Task: estimate the r2SCAN+rVV10//rev-vdW-DF2 result for the reaction Ir(MeCp)(chd)* → Ir(chd)* + (MeCp)* on Ir(211) precovered with 5.5 H per nm² (1.82 nm² cell, chd: 1,3-cyclohexadiene) (remark: the same calculation in rev-vdW-DF2 missed its lab check on clean surfaces' barriers; an adsorbate's ring lies on the surface, and has nearly left its metal).
Answer: activation barrier from the adsorbed reactant 0.12 eV

Q: What does r2SCAN+rVV10//rev-vdW-DF2 give for the reaction Sc(N(CH3)2)2* → Sc(CH3NCH2)(N(CH3)2)* + H* on Sc/Si-terminated ScSi(010) (axes c < a < b) (remark: the same calculation in rev-vdW-DF2 missed its lab check; the barrier may be too low, as DFT didn't follow the whole path)?
A: The activation barrier from the adsorbed reactant is 0.67 eV.

Q: What does r2SCAN+rVV10//rev-vdW-DF2 give for SiH3N(CH3)2_ad → N(CH3)2_ad + SiH3_ad on Ni-precovered NiSi2(111) (Si-term., 15.6 Ni_ad/nm²) (A = 1.15 nm²) (remark: the same calculation in rev-vdW-DF2 missed its lab check on clean surfaces' barriers)?
A: The activation barrier from the adsorbed reactant is 1.21 eV and the energy of the transition state relative to the gas-phase reactant is -1.58 eV.

Q: What does rev-vdW-DF2 give for the reaction Hf(CH3O)(MeCp)2(NH)* → Hf(CH3OH)(MeCp)2N* on Hf/N-terminated HfN(100) (remark: this method missed its lab check)?
A: The activation barrier from the adsorbed reactant is 2.51 eV.

Task: estimate the optB88-vdW//rev-vdW-DF2 result for the dissociation step *Rh(CH2CHCH2)(CO)2 → *Rh(CO)2 + *CH2CHCH2 on H/Rh(111) with 9.9 H atoms per nm² already on the surface (A = 1.01 nm²) (remark: the same calculation in rev-vdW-DF2 missed its lab check on clean surfaces' barriers; the barrier may be too high, as the path starts above the reactants' lowest state).
Answer: activation barrier from the adsorbed reactant 1.54 eV, energy of the transition state relative to the gas-phase reactant -1.50 eV and energy of the transition state less that on the clean surface, both relative to the gas 1.15 eV

Q: What does rev-vdW-DF2 give for the reaction Al(dmap)Cl2* → AlCl2* + dmap* on Al/Cu-terminated θ-CuAl2(101) (dmap: 1-dimethylamino-2-propoxide) (remark: this method missed its lab check)?
A: The activation barrier from the adsorbed reactant is 1.43 eV and the energy of the transition state relative to the gas-phase reactant is -0.26 eV.

Task: estimate the optB88-vdW//rev-vdW-DF2 result for the reaction Cu(CF3C(O)CC(CF3)O)(vtms)* → Cu(vtms)* + CF3C(O)CC(CF3)O* on Al/Cu-terminated η2-CuAl(001) (axes b < c < a) (vtms: vinyltrimethylsilane, SiC5H12) (remark: the same calculation in rev-vdW-DF2 missed its lab check).
Answer: activation barrier from the adsorbed reactant 0.12 eV

Task: estimate the optB88-vdW//rev-vdW-DF2 result for Mo(CH2CHCHCH2)2(CH2CHCHCH)* → Mo(CH2CHCHCH2)2* + CH2CHCHCH* on Mo(110) (remark: the same calculation in rev-vdW-DF2 missed its lab check).
Answer: activation barrier from the adsorbed reactant 1.99 eV

Task: estimate the RPBE//rev-vdW-DF2 result for the reaction CH3CH2OH* → CH3CHOH* + H* on Ru(0001) precovered with 1.3 DMBD per nm² (1.59 nm² cell, dmbd: 2,3-dimethylbutadiene) (remark: the reactant is unbound in this method, so this means little).
Answer: activation barrier from the adsorbed reactant 0.91 eV

Task: estimate the RPBE//rev-vdW-DF2 result for the migration of the cyclic ligand from Ti(cyclo[CCHCHCHCH])* onto the N/Ti-terminated TiN(100) surface, leaving a bare Ti adatom.
Answer: activation barrier from the adsorbed reactant 2.91 eV

Task: estimate the r2SCAN+rVV10//rev-vdW-DF2 result for CH3CH(CH3)NH(ads) → CH3CH(CH3)N(ads) + H(ads) on NiSi(010) (Ni/Si termination, b < a < c) (remark: the same calculation in rev-vdW-DF2 missed its lab check).
Answer: activation barrier from the adsorbed reactant 1.16 eV

Q: What does optB88-vdW//rev-vdW-DF2 give for the reaction Mo(NH3)(PF3)2* → Mo(PF3)2* + NH3* on Mo/N-terminated β-Mo2N(001) (remark: the same calculation in rev-vdW-DF2 missed its lab check)?
A: The activation barrier from the adsorbed reactant is 0.71 eV.

Task: estimate the RPBE//rev-vdW-DF2 result for WO2Cl2(ads) → WO2Cl(ads) + Cl(ads) on tetragonal WSi2(112) (Si termination, Si precoverage 14.5 nm⁻²) (A = 1.24 nm²) (remark: the surface itself rearranges; the search may have missed a lower arrangement of the layer).
Answer: activation barrier from the adsorbed reactant 0.76 eV

Task: estimate the r2SCAN+rVV10//rev-vdW-DF2 result for SiH4* scission to SiH3* + H* on Si-terminated PtSi (011) (axis convention b < a < c) precovered by 5.7 F nm⁻² (A = 1.58 nm²) (remark: the same calculation in rev-vdW-DF2 missed its lab check on clean surfaces' barriers; the surface itself rearranges; the layer rearranges into a lower form than its reference; it may split as it lands; the layer has a lower arrangement that the search missed; counts from the reactant's rearranged layer).
Answer: activation barrier from the adsorbed reactant 0.50 eV

Task: estimate the r2SCAN+rVV10//rev-vdW-DF2 result for the reaction Ru(chd)(CO)3* → Ru(cyclo[CH2CHCHCHCHCH])(CO)3* + H* on Al/Ru-terminated RuAl(110) (chd: 1,3-cyclohexadiene) (remark: the same calculation in rev-vdW-DF2 missed its lab check; the barrier may be far too high, as the path may not begin at the reactant's lowest pose; the slab's lower magnetic state isn't used).
Answer: activation barrier from the adsorbed reactant 1.99 eV and energy of the transition state relative to the gas-phase reactant -2.36 eV

Q: What does RPBE//rev-vdW-DF2 give for the reaction Zr(CH3O)(MeCp)(CH3)* → Zr(MeCp)(CH3)* + CH3O* on Al-terminated D023-ZrAl3(110)?
A: The activation barrier from the adsorbed reactant is 0.66 eV.

Q: What does optB88-vdW//rev-vdW-DF2 give for the reaction cyclo[C(CH3)(Si)CHCHCHCH]* → (MeCp)* + Si* on Si-terminated HfSi(210) (axes b < c < a) (remark: the same calculation in rev-vdW-DF2 missed its lab check; the barrier may be too low, as DFT didn't follow the whole path)?
A: The activation barrier from the adsorbed reactant is 0.27 eV.

Task: estimate the rev-vdW-DF2 result for SiH2I2* → SiHI2* + H* on Si-terminated TaSi2(10-12) with 11.8 Si/nm² preadsorbed (A = 1.53 nm²) (remark: this method missed its lab check on clean surfaces' barriers).
Answer: activation barrier from the adsorbed reactant 0.46 eV, reverse activation barrier from the separately adsorbed products 1.60 eV and energy of the transition state relative to the gas-phase reactant -0.24 eV

Q: What does optB88-vdW//rev-vdW-DF2 give for the reaction SiH2N(C(CH3)(NCH3))(CH3)* → SiHN(C(CH3)(NCH3))(CH3)* + H* on Co/Si-terminated CoSi2(110) (remark: the same calculation in rev-vdW-DF2 missed its lab check)?
A: The activation barrier from the adsorbed reactant is 0.18 eV.

Task: estimate the RPBE//rev-vdW-DF2 result for the reaction SiHI2* → SiI2* + H* on Si/Ti-terminated C54-TiSi2(131) (axes a < b < c) (remark: a lower path, on which other bonds change too, may exist).
Answer: activation barrier from the adsorbed reactant 1.07 eV

Q: What does RPBE//rev-vdW-DF2 give for SiCl4(ads) → SiCl3(ads) + Cl(ads) on iPr-amd-precovered (1.3 nm⁻²) Co/Si-terminated CoSi(100) (1.56 nm² cell, iPr-amd: N,N'-diisopropylacetamidinate) (remark: DFT didn't follow the whole path; the reactant is unbound in this method, so this means little)?
A: The activation barrier from the adsorbed reactant is 0.76 eV.

Task: estimate the r2SCAN+rVV10//rev-vdW-DF2 result for the reaction CH2CHCH2* → CH2CHCH* + H* on Si-terminated MnP-type RhSi(011) (axes b < a < c) precovered with 10.1 Si per nm² (1.58 nm² cell) (remark: the same calculation in rev-vdW-DF2 missed its lab check on clean surfaces' barriers; the surface itself rearranges; an adsorbed state may be short-lived; the search may have missed a lower arrangement of the layer).
Answer: activation barrier from the adsorbed reactant 1.83 eV

Q: What does r2SCAN+rVV10//rev-vdW-DF2 give for AlI* → Al* + I* bond scission on Al/Rh-terminated RhAl (110) pre-covered with 7.9 P nm⁻² (A = 1.01 nm²) (remark: the same calculation in rev-vdW-DF2 missed its lab check on clean surfaces' barriers; the surface itself rearranges; the layer rearranges into a lower form than its reference; the layer has a lower arrangement that the search missed; counts from the reactant's rearranged layer; the search may have missed a lower arrangement of the layer)?
A: The activation barrier from the adsorbed reactant is 1.57 eV.

Task: estimate the rev-vdW-DF2 result for the reaction WO(C2H5)F3* → WOF3* + C2H5* on W(110) (remark: this method missed its lab check).
Answer: activation barrier from the adsorbed reactant 0.63 eV

Task: estimate the r2SCAN+rVV10//rev-vdW-DF2 result for the reaction Ta(NH3)Cp(CO)3* → TaCp(CO)3* + NH3* on N-terminated ε-TaN(10-11) (remark: the same calculation in rev-vdW-DF2 missed its lab check).
Answer: activation barrier from the adsorbed reactant 0.38 eV

Task: estimate the rev-vdW-DF2 result for the surface reaction Ni(CH2CHCH2)2* → Ni(CH2CHCH2)(CH2CHCH)* + H* on the Ni-terminated δ-Ni2Si(100) surface (axes b < a < c) (remark: this method missed its lab check).
Answer: activation barrier from the adsorbed reactant 0.75 eV

Q: What does r2SCAN+rVV10//rev-vdW-DF2 give for the reaction MoO2Br2* → MoO2Br* + Br* on Si-terminated Mo3Si(110) precovered with 5.9 I per nm² (1.35 nm² cell) (remark: the same calculation in rev-vdW-DF2 missed its lab check on clean surfaces' barriers; the layer rearranges into a higher form than its reference, and a lower one may exist; the barrier may be far too high, as the path may not begin at the reactant's lowest pose; only an estimate, as no saddle converged)?
A: The activation barrier from the adsorbed reactant is 0.48 eV.